Task: estimate the HSE06 on r2SCAN geometries result for Br-doped β-Ga2O3 (C2/m, 5.56% of O sites substituted, 3.2×10²¹ cm⁻³) (periodic array of neutral dopants, site beside 3 Ga (1 of them tetrahedral), at the undoped r2SCAN lattice, no spin-orbit coupling) (remark: not checked against measurements; forms that distort the whole host were lower).
Answer: mean energy of the Br p level in the valence band (above the valence band edge) -0.16 eV, bottom of the Br p level in the valence band (above the valence band edge) -0.39 eV, top of the Br p level in the valence band (above the valence band edge) -0.05 eV, filling of the Br p level in the valence band 100 % and share on Br of the Br p level in the valence band 32 %